First-principles data

Br8H2KOs (P-1, triclinic) was studied in r²SCAN+rVV10, where its mean Os spin magnetic moment including the spin polarization it induces equals 3 μB.
Cr2MgMn4O12 (C2, monoclinic) was studied in r²SCAN+U+rVV10, where its mean Cr spin magnetic moment including the spin polarization it induces equals 3 μB.
AcCoO6Rh (P312, trigonal) was studied in r²SCAN+U, where its mean Rh spin magnetic moment including the spin polarization it induces equals 2.9 μB.
CoRb2Se2 (Ibam, orthorhombic) was studied in DFT (r2SCAN), where its mean Co spin magnetic moment including the spin polarization it induces equals 2.81 μB.
FeFr2O4Tl (I-4, tetragonal) was studied in DFT (r2SCAN), where its mean Fe spin magnetic moment including the spin polarization it induces equals 4.9 μB.
Within r²SCAN+U+rVV10, CoBr2·4H2O (P21/c, monoclinic) is found to have a mean Co spin magnetic moment including the spin polarization it induces of 3 μB.
CrMg5Se6 (C2/m, monoclinic) was studied in DFT (r2SCAN), where its mean Cr spin magnetic moment including the spin polarization it induces equals 4 μB.
Within DFT (r2SCAN), MnNaS2 (Pmn21, orthorhombic) is found to have a mean Mn spin magnetic moment including the spin polarization it induces of 3.88 μB.
Within r²SCAN+U, Zn2Mn(AsO4)2 (P-1) is found to have a mean Mn spin magnetic moment including the spin polarization it induces of 5 μB.
Ca3CuO6Rh (C2/c, monoclinic) was studied in DFT (r2SCAN), where its mean Cu spin magnetic moment including the spin polarization it induces equals 0.89 μB and its mean Rh spin magnetic moment including the spin polarization it induces equals 0.89 μB.
Within r²SCAN+U, Mg5O6V (C2/m, monoclinic) is found to have a mean V spin magnetic moment including the spin polarization it induces of 3 μB.
CrSi (P213) was studied in DFT (r2SCAN), where its mean Cr spin magnetic moment including the spin polarization it induces equals 1.64 μB.
CrK3O4 (Fmm2, orthorhombic) was studied in r²SCAN+U, where its mean Cr spin magnetic moment including the spin polarization it induces equals 1 μB.
FeCoGaAl (I-4m2) was studied in DFT (r2SCAN), where its mean Fe spin magnetic moment including the spin polarization it induces equals 1.97 μB and its mean Co spin magnetic moment including the spin polarization it induces equals 0.57 μB.
Within r²SCAN+U, BiCoO5Pa (C2/c, monoclinic) is found to have a mean Co spin magnetic moment including the spin polarization it induces of 3 μB.
Within DFT (r2SCAN), CrLiO4Pb (Imma, orthorhombic) is found to have a mean Cr spin magnetic moment including the spin polarization it induces of 2.94 μB.
Within r²SCAN+U, O8SnV2W (Cmmm, orthorhombic) is found to have a mean V spin magnetic moment including the spin polarization it induces of 2 μB.
Within DFT (r2SCAN), Ni6SbY12 (Im-3, cubic) is found to have a mean Ni spin magnetic moment including the spin polarization it induces of 0.19 μB.
FeInY (C2/m, monoclinic) was studied in DFT (r2SCAN), where its mean Fe spin magnetic moment including the spin polarization it induces equals 2.04 μB.
Within r²SCAN+rVV10, C12H12GdNaO12 (C2221, orthorhombic) is found to have a mean Gd spin magnetic moment including the spin polarization it induces of 7 μB.
Cl6K2W (C2/m, monoclinic) was studied in r²SCAN+U+rVV10, where its mean W spin magnetic moment including the spin polarization it induces equals 2 μB.
Within r²SCAN+U, CoCrO4·H2O (C2/c, monoclinic) is found to have a mean Co spin magnetic moment including the spin polarization it induces of 3 μB.
Co2MgO8V2 (Pm, monoclinic) was studied in r²SCAN+U, where its mean Co spin magnetic moment including the spin polarization it induces equals 3 μB.
Within DFT (r2SCAN), CuMn2O5 (C2/c, monoclinic) is found to have a mean Cu spin magnetic moment including the spin polarization it induces of 0.81 μB and a mean Mn spin magnetic moment including the spin polarization it induces of 2.9 μB.